[DFT (LDA)] C14 ScOs2, Sc-site Zr (Zr_{Sc}), dopant: Zr, 25%: density of electronic states g(E) within roughly 0.4 eV on either side of the Fermi level = 0.923 states/eV per atom
[PBE+D3(BJ)] ordered Hf0.4Zr0.6S2 (space group C2/m, No. 12), freestanding sheet, 1-layer slab (remark: doubtful: differences from other cells or methods may come from unequal k-meshes, smearings or other settings): electron effective mass m* = 0.49 mₑ
[DFT-PBEsol] CaAl2Si2 (space group P-3m1, No. 164), Si-site In (In_{Si}), 1/12 substitution: cell length a = 4.149 Å, unit cell dimension c = 7.077 Å, average of the 4 shortest interatomic distances from the doping site = 2.690 Å, volume change per atom = 1.897 %
[DFT-PBE] Fe3Co2, (0001) film, about 8 Å thick ({111} on the underlying cubic axes), with Pd for the outermost Co: vacuum work function = 4.41 eV
[DFT-PBE] (11-20) ordered InP0.8As0.2 surface (space group R3m, No. 160), slab thickness = 8.5 Å: calculated direct band gap = 1.121 eV
[SevenNet-l3i5 (machine-learned potential)] (11-20) Li2TaNbO6 surface (space group R-3, No. 148), slab thickness = 5.2 Å (remark: doubtful: the cells may differ in a second way, such as a distortion that only some of them made, so their differences needn't come from the stated change): surface energy γ = 0.66 J m-2
[HSEsol] BiSbSe3 (space group R3m, No. 160), freestanding sheet, 2-layer stack: calculated direct band gap = 0.696 eV
[DFT-r2SCAN] (10-10) Al5GaN6 surface (space group P31m, No. 157), slab thickness = 4.7 Å: surface energy γ = 2.58 J m-2